clean (0001) surface of ruthenium, surface Ru atom (bonded to 9 Ru, and to C of the adsorbate; level with the adsorbate-free surface's top heavy atom; one of 3 alike) beside the adsorbed product of the step Ru(dmbd)(CO)3 → C9H9O3Ru* + H* (Ru(dmbd)(CO)3 dissociates at a C-H bond of one of the diene's methyls; dmbd = 2,3-dimethylbutadiene), θ = 0.99 nm⁻²
functional: r²SCAN+rVV10
remark: the product may have lower forms
shortest bond length Ru-Ru: 2.57 Å
longest bond length Ru-Ru: 2.76 Å
bond length Ru-C (to the adsorbate): 2.37 Å